* VSCl (space group C2/m), sheet, 2 layers: optPBE-vdW EA 5.2 eV
* ordered PtS0.5Se1.5, freestanding sheet: MS2 valence band maximum below the vacuum level 6.0 eV
* tantalum(IV) selenide, point defect Se_Ta× in a sheet, 36-atom cell: r2SCAN meta-GGA geometric thickness (center to center of the outermost atoms) 3.598 Å, mean radial displacement of the defect's first coordination shell (positive outward) 0.187 Å, maximum host-atom displacement Δr_max 0.243 Å
* Hf2MnRh(110) slab (space group P4/mmm), 11.2 Å film: PET-OMat-S (machine-learned potential) E_surf 2.0 J m⁻²
* Sn4Si4CGe7 (space group Cm): SG4 formation energy 0.2 eV atom⁻¹
* Nb7Ru (space group I4/mmm), point defect V_Nb× (site 3 of 3), 32-atom cell, Nb-rich: HSE06 hybrid DFT (remark: doubtful: it includes the strain energy of another functional's geometry) defect formation enthalpy ΔHf 3.8 eV
* Y2Co2Ga (space group P4/mbm), point defect Co_i×, 30-atom cell, from the pure elements: r2SCAN meta-GGA defect formation enthalpy ΔHf 1.2 eV
* NiTa2Se6, point defect Bi_Se (site 2 of 3) in a sheet, 1 in 18: HSE06 hybrid DFT D(E) averaged from about 0.4 eV below to about 0.4 eV above EF 0.150 states/eV per atom